Si vacancy with added 2 H near the interface of SiO2 on the polar faces of 4H-SiC, depth 0.7 Å in the 4H-SiC, SiO₂ on Si-face (0001), interface 1 by DFT-HSE06 (remark: one site in one model; the defect moves or rebonds away from this site; includes a wider rearrangement of the stack; the passivant doesn't stay bonded at the defect; its depth differs with its charge; not checked against measurements) -> binding energy (positive if bound) relative to 2 separate atoms of interstitial H 7.0 Å into the 4H-SiC (Fermi level at the VBM of 4H-SiC) 1.16 eV